Computed values

Compound & System & Method & Remark & Ga 2p core-level binding energy shift relative to the Ga average in the defect-free film [eV] \\
\hline
amorphous Ga-Zn oxide (Ga:Zn = 2:1) & Ga atom (neighbours O at 1.82, 1.84, 1.90 and 1.94 Å; nearest metal Zn at 2.84 Å; 3.3 Å from the defect) at interstitial H (charge +1; as a hydroxyl; nearest metals Ga at 2.3 Å, Ga at 2.6 Å, Ga at 2.7 Å, Ga at 3.1 Å and Ga at 3.3 Å) & HSE06 ΔSCF on r2SCAN geometries & not checked against measurements; a learned potential made the glass; includes a lasting rearrangement of the glass; without the cell's charged background, about 0.2 eV higher per unit of positive charge & 0.24 \\